DFT results

crystal & space group & case & method & result \\
\hline
HfSTe & P2$_{1}$/m & 2D form, 2 layers & rev-vdW-DF2 & density of states within about 0.2 eV of the Fermi level 0.131 states/eV per atom \\
CsRbTlBi & Imm2 & - & PET-OMat-S (machine-learned potential) & shear modulus (Hill average) 5.00 GPa; Young's modulus (Hill average) 12.89 GPa; Poisson's ratio (Hill average) 0.290; longitudinal speed of sound in a polycrystal 1.744 km/s; transverse speed of sound in a polycrystal 0.949 km/s; elastic Debye temperature 87.16 K \\